Simulation summary

amorphous InGaZnO_x (In/Ga/Zn molar ratio 3/2/1), O atom (bonded to 3 In and 1 Ga; 3.07 Å from the defect) at an O vacancy holding one H (charge -1; as H on metal; the missing O was bonded to 3 In; nearest metals In at 1.9 Å, In at 2.0 Å, In at 2.4 Å, In at 3.0 Å and Ga at 3.5 Å) by LAK on r2SCAN geometries (remark: such values missed their lab check; a learned potential made the glass; metals trap two of the electrons, and in HSE06 such forms are almost never as stable as charge +1) => NQCC C_Q for ¹⁷O 1.45 MHz
amorphous In-Ga-O with In:Ga = 2:1, O atom (bonded to 3 In; 3.96 Å from the defect) at an O vacancy (charge 0; the missing O was bonded to 1 In and 2 Ga; nearest metals Ga at 1.7 Å, Ga at 2.0 Å, In at 2.4 Å, In at 2.9 Å and Ga at 3.7 Å) by r²SCAN (remark: such values missed their lab check; a learned potential made the glass; it may ionize in a larger cell) => NQCC C_Q for ¹⁷O 3.85 MHz, asymmetry parameter η of the electric field gradient tensor 0.56
amorphous In-Ga-O with In:Ga = 1:5, O atom (bonded to 2 In and 1 Ga; to 3 In and 1 Ga without the defect; 3.63 Å from the defect) at interstitial H (charge +1; as a hydroxyl; nearest metals Ga at 2.3 Å, In at 2.6 Å, Ga at 2.7 Å, In at 2.9 Å and In at 2.9 Å) by LAK on r2SCAN geometries (remark: such values missed their lab check; a learned potential made the glass) => NQCC C_Q for ¹⁷O 4.59 MHz
amorphous InGaZnO_x (In/Ga/Zn molar ratio 2/3/1), O atom (bonded to 2 Ga and 1 Zn; 2.64 Å from the defect) at an O vacancy holding two H (charge +2; as one H on metal and a hydroxyl; the missing O was bonded to 1 In, 2 Ga and 1 Zn; nearest metals Ga at 1.8 Å, Ga at 2.3 Å, In at 2.4 Å, Zn at 2.8 Å and Ga at 3.4 Å) by LAK on r2SCAN geometries (remark: such values missed their lab check; a learned potential made the glass) => NQCC C_Q for ¹⁷O 4.45 MHz
amorphous In-Ga oxide (In:Ga = 1:2), O atom (bonded to 3 Ga; 2.86 Å from the defect) at an O vacancy holding two H (charge 0; as two H on metals; the missing O was bonded to 3 Ga; nearest metals Ga at 1.9 Å, Ga at 2.3 Å, Ga at 2.7 Å, Ga at 3.0 Å and Ga at 3.3 Å) by LAK on r2SCAN geometries (remark: such values missed their lab check; a learned potential made the glass; includes a lasting rearrangement of the glass) => NQCC C_Q for ¹⁷O 4.65 MHz
amorphous Ga2O3, O atom (bonded to 4 Ga; 2.72 Å from the defect) at interstitial H (charge -1; as H on metal; nearest metals Ga at 1.6 Å, Ga at 2.0 Å, Ga at 2.7 Å, Ga at 2.9 Å and Ga at 2.9 Å) by HSE06 on r2SCAN geometries (remark: such values missed their lab check; a learned potential made the glass; usually not the lowest form at this charge) => NQCC C_Q for ¹⁷O 2.97 MHz
amorphous In-Zn-O with In:Zn = 2:1, O atom (bonded to 4 In and 1 Zn; 2.26 Å from the defect) at an O vacancy (charge +2; the missing O was bonded to 3 In; nearest metals In at 1.9 Å, In at 2.2 Å, In at 2.5 Å, In at 3.0 Å and In at 3.2 Å) by LAK on r2SCAN geometries (remark: such values missed their lab check; a learned potential made the glass) => NQCC C_Q for ¹⁷O 1.71 MHz
amorphous InGaZnO4, O atom (bonded to 1 In and 2 Ga; 2.45 Å from the defect) at an O vacancy with one H 3.4 Å away (charge -1; as H on metal; the missing O was bonded to 3 In and 1 Ga; the metals nearest to the vacant site are Ga at 1.5 Å, Zn at 1.9 Å, Ga at 2.2 Å, Zn at 3.2 Å and Ga at 3.3 Å) by r²SCAN (remark: such values missed their lab check; a learned potential made the glass; metals trap two of the electrons, and in HSE06 such forms are almost never as stable as charge +1) => NQCC C_Q for ¹⁷O 6.29 MHz, asymmetry parameter η of the electric field gradient tensor 0.34
amorphous InGaZnO_x (In/Ga/Zn molar ratio 2/1/3), O atom (neighbours Zn at 1.98 Å (which has 3 O), In at 2.09 Å (5 O), In at 2.18 Å (6 O), In at 2.18 Å (4 O); 2.59 Å from the defect) at an O vacancy holding one H (charge +1; as H on metal; the missing O was bonded to 2 In and 2 Zn; nearest metals Zn at 1.8 Å, In at 2.0 Å, In at 2.5 Å, Zn at 2.7 Å and In at 3.5 Å) by LAK on r2SCAN geometries (remark: such values missed their lab check; a learned potential made the glass) => NQCC C_Q for ¹⁷O -1.45 MHz, asymmetry parameter η of the electric field gradient tensor 0.48
amorphous InGaZnO_x (In/Ga/Zn molar ratio 1/1/4), O atom (bonded to 1 In and 3 Zn; 3.66 Å from the defect) at interstitial H (charge +1; as a hydroxyl; nearest metals Zn at 2.4 Å, Zn at 2.4 Å, Zn at 2.5 Å, Zn at 2.7 Å and In at 2.7 Å) by r²SCAN (remark: such values missed their lab check; a learned potential made the glass) => NQCC C_Q for ¹⁷O -2.11 MHz, asymmetry parameter η of the electric field gradient tensor 0.44
amorphous In-Zn oxide (In:Zn = 5:1), O atom (bonded to 3 In; to 3 In and 1 Zn without the defect; 1.59 Å from the defect) at interstitial H (charge +1; as a hydroxyl; nearest metals In at 2.6 Å, In at 2.6 Å, In at 2.6 Å, In at 2.8 Å and Zn at 2.8 Å) by LAK on r2SCAN geometries (remark: such values missed their lab check; a learned potential made the glass; includes a lasting rearrangement of the glass) => NQCC C_Q for ¹⁷O -2.42 MHz
amorphous Ga-Zn oxide (Ga:Zn = 2:1), O atom (bonded to 3 Ga; 3.51 Å from the defect) at an O vacancy (charge +2; the missing O was bonded to 3 Ga; nearest metals Ga at 1.9 Å, Ga at 1.9 Å, Ga at 2.1 Å, Ga at 3.2 Å and Zn at 3.5 Å) by LAK on r2SCAN geometries (remark: such values missed their lab check; a learned potential made the glass; includes a lasting rearrangement of the glass; the sign means little, as η is near 1) => NQCC C_Q for ¹⁷O -4.58 MHz